DFT results

formula & symmetry & functional & alloy formation enthalpy from the P213 parent compounds IrSbSe and IrSbS [meV per atom] \\
\hline
Ir4 S1 Sb4 Se3 & R3 & DFT (r2SCAN) & 8.343 \\